formula	symmetry	system	method	remark	substitution energy [eV]
AgSn2As3	Cc	In substituting for Sn (site 2 of 2), 1 in 12	optB88-vdW	doubtful: it includes the strain energy of another functional's geometry	-0.12
V3Co	Pm-3n	Zn substituting for V, 1 in 24	DFT (PBEsol)	-	0.77
monoclinic Ag1 Cs1 K1 Sb1	P21/m	substitutional Bi impurity at the Sb site (BiSb), 1/8 substitution	SevenNet-l3i5 (machine-learned potential)	doubtful: it relaxed to a cell whose proportions differ from the given one's by over 8%	0.29
orthorhombic Co2 La5 Te1	Fmmm	substitutional Al impurity at the Co site (AlCo), 1/8 substitution	HSE06 hybrid DFT	-	-1.99
tetragonal Cd1 In2 O4	I41/amd	substitutional Ta impurity at the In site (TaIn), 1/8 substitution	AM05	doubtful: it includes the strain energy of another functional's geometry	-2.36
YSc2In3N6	P4/mmm	Sr substituting for Y, 1 in 4	PET-OMat-S+D3(BJ) (machine-learned potential)	-	3.99
Mg2Pd3Si	R-3m	Bi substituting for Si, 1 in 4	SCAN+rVV10	doubtful: it includes the strain energy of another functional's geometry	1.90
rhombohedral Pt1 Se2	R-3m	substitutional W impurity at the Pt site (WPt), 1/8 substitution	HSE06 hybrid DFT	doubtful: it includes the strain energy of another functional's geometry	1.86
Ta5 Te2	-	substitutional Sb impurity at the Ta site (SbTa) (next to 13 Ta and 1 Te) in a sheet, 1/20 substitution	r²SCAN+SOC	doubtful: it includes the strain energy of another functional's geometry	0.69
D022 NbAl3	-	substitutional La impurity at the Nb site (LaNb), 1/9 substitution	DFT (PBEsol)	-	2.47
trigonal Pt1 Rh1 Sr6	P-31c	substitutional Al impurity at the Pt site (AlPt), 1/4 substitution	DFT (PBEsol)	-	2.31
rhombohedral Cd4 S4 Se3 Zn3	R3m	substitutional N impurity at the S site (NS) (site 3 of 4), 1/12 substitution	HSE06 hybrid DFT	-	4.41
tetragonal Ca3 In12 Sn1	P4/mmm	substitutional Mg impurity at the In site (MgIn) (site 3 of 5), 1/24 substitution	SevenNet-l3i5 (machine-learned potential)	-	0.09
ZnCdTe2	R3m	In substituting for Zn, 1 in 7	r2SCAN meta-GGA	doubtful	0.83
CoGa5	I4/mcm	Al substituting for Ga (2-fold site), 1 in 20	DFT (PBEsol)	-	-0.19
cubic Ga1 Ni1 Sn1	F-43m	substitutional Si impurity at the Ga site (SiGa), 1/8 substitution	DFT (PBEsol)	-	0.23
cubic Ir1 Sc2	Fd-3m	substitutional Hf impurity at the Sc site (HfSc) (6-fold site), 1/16 substitution	TPSS	doubtful: it includes the strain energy of another functional's geometry	-0.22
HfPdSi	Pnma	Nb substituting for Hf, 1 in 8	DFT (PBEsol)	-	0.82
tetragonal Co2 Si2 Zr1	I4/mmm	substitutional Be impurity at the Co site (BeCo), 1/10 substitution	r²SCAN+rVV10	-	0.89
tetragonal Co4 Pd1 Ti5	P4/mmm	substitutional Zn impurity at the Co site (ZnCo) (13-fold site), 1/16 substitution	DFT (PBEsol)	-	0.58
Mg3Cd3Se2Te4	P3m1	V substituting for Cd (site 1 of 3), 1 in 9	PET-OMat-S (machine-learned potential)	-	1.24
rock salt SnSe	Fm-3m	substitutional Tl impurity at the Sn site (TlSn), 1/16 substitution	r2SCAN meta-GGA	doubtful	-0.16
hexagonal BaTiO3	-	substitutional Se impurity at the O site (SeO) (site 1 of 2), 1/18 substitution	HSE06 hybrid DFT	-	4.56
trigonal Bi1 Ni1 Te1	P3m1	substitutional In impurity at the Bi site (InBi), 1/9 substitution	HSE06 hybrid DFT	-	0.14